DFT results

Q: What does PBEsol give for selenium at the nitrogen position (Se<sub>N</sub>) in Nb<sub>5</sub>C<sub>4</sub>N (R-3m) (1/4 substitution)?
A: The electronic density of states near the Fermi level (within about 0.4 eV) is 0.372 states/eV per atom.

Q: What does r²SCAN+rVV10 give for Pb substituting for In in InNiF6 (R-3) (1 in 4)?
A: The net magnetic moment of the simulation cell (spin only) is 11 μ_B and the largest single-site spin moment (m<sub>max</sub>) is 2.212 μ_B.